Calculations on PaRhSn [F4̄3m, no. 216] with DFT-PBEsol yield a ρ of 10.89 g/cm³.
Calculations on D022 vanadium trialuminide [I4/mmm, no. 139] with DFT-PBE yield a ρ of 3.71 g/cm³, an energy relative to competing phases of -94 meV/atom, a crystal binding energy relative to isolated atoms of 4.21 eV/atom and a density of states at the Fermi level of 0.22 per eV per atom.
With DFT-r2SCAN, we obtain for N₂SrZr [R3̄m, no. 166] a ρ of 5.89 g/cm³, an energy relative to competing phases of -85 meV/atom and a crystal binding energy relative to isolated atoms of 5.83 eV/atom.
With DFT-r2SCAN, we obtain for Cd₂GeLi [Fm3̄m, no. 225] a ρ of 6.41 g/cm³, an energy relative to competing phases of 194 meV/atom, a crystal binding energy relative to isolated atoms of 1.89 eV/atom and a density of states at the Fermi level of 0.47 per eV per atom.
Calculations on BrCs₂F₄Ga [P4/mmm, no. 123] with r2SCAN+rVV10 yield a ρ of 4.94 g/cm³, an energy relative to competing phases of 8 meV/atom and a crystal binding energy relative to isolated atoms of 4.01 eV/atom.
Calculations on FMgNZn [Pmc2₁, no. 26] with DFT-r2SCAN yield a ρ of 3.10 g/cm³ and a crystal binding energy relative to isolated atoms of 3.78 eV/atom.
With DFT-r2SCAN, we obtain for B₃K₆N₉O₆ [R32, no. 155] a ρ of 1.93 g/cm³, an energy relative to competing phases of 91 meV/atom and a crystal binding energy relative to isolated atoms of 4.75 eV/atom.
With DFT-r2SCAN, we obtain for BiRhS [Pca21] a ρ of 9.62 g/cm³, an energy relative to competing phases of 26 meV/atom and a crystal binding energy relative to isolated atoms of 4.03 eV/atom. In the lab, BiRhS (pyrite-type derivative, P213) shows a density of 9.88 g/cm³ (298 K, X-ray density).
Calculations on bismuth sulfoiodide (BiSI) [Pmmn, no. 59] with r2SCAN+rVV10 yield a ρ of 5.77 g/cm³, an energy relative to competing phases of 48 meV/atom and a crystal binding energy relative to isolated atoms of 2.81 eV/atom. When BiSI (paraelectric phase I, Pnma) is measured, the density is 6.6 g/cm³.
Calculations on In4Sn [I4/m] with DFT-PBEsol yield a ρ of 7.44 g/cm³ and a density of states at the Fermi level of 0.46 per eV per atom.
Calculations on Ni3Sn-type La3Al [P63/mmc] with r2SCAN+rVV10 yield a ρ of 6.07 g/cm³, an energy relative to competing phases of -31 meV/atom, a crystal binding energy relative to isolated atoms of 4.37 eV/atom and a density of states at the Fermi level of 1.12 per eV per atom. In the lab, it shows a density of 5.971 g/cm³ (hexagonal, X-ray density).
Calculations on AlCl₅Li₂ [P2₁, no. 4] with r2SCAN+rVV10 yield a ρ of 1.98 g/cm³, an energy relative to competing phases of 37 meV/atom and a crystal binding energy relative to isolated atoms of 3.66 eV/atom.